Task: estimate the transition-state theory on r2SCAN+rVV10 result for the reaction Si-CH3 + NH3 → Si-NH2 + CH4 of one molecule with one Si-CH3 bond in organosilicate glass (SiCOH) with two methyl groups to three Si (modelled as Si27C18O45H54) (at one 1.83 Å bond picked for a low product, with the attacked Si bonded to 3 O and 1 C, and the leaving C to 3 H and 1 Si at angles of 110°, 111° and 113° to the bond) (remark: not checked against measurements; the glass is a bond-switching model; no tunnelling or back reaction).
Answer: log10(A/s⁻¹) at 900 °C (ZPE term included in A) 11.8

Q: What does transition-state theory on r2SCAN+rVV10 give for the reaction Si-N + CH3OH → Si-OCH3 + H-N of one molecule with one Si-N bond in hydrogenated amorphous silicon carbonitride (SiCN:H) with 39% H (modelled as Si36N22C28H54) (at one 1.75 Å bond picked for a low transition state, with the attacked Si bonded to 1 H and 3 N, and the leaving N to 3 Si at angles of 113° and 122° to the bond) (remark: not checked against measurements; the glass is a bond-switching model; the highest of 2 saddles; no tunnelling or back reaction)?
A: The log10(A/s⁻¹) at 900 °C (ZPE term included in A) is 11.4.

Q: What does transition-state theory on r2SCAN+rVV10 give for the reaction Si-F + HBr → Si-Br + HF of one molecule with one Si-F bond in fluorosilicate glass (SiOF) with 7% F (modelled as Si36F8O68) (at one 1.58 Å bond picked for a low product, with the attacked Si bonded to 1 F and 3 O, and the leaving F to 1 Si) (remark: not checked against measurements; the glass is a bond-switching model; no tunnelling or back reaction)?
A: The log10(A/s⁻¹) at 900 °C (ZPE term included in A) is 11.7.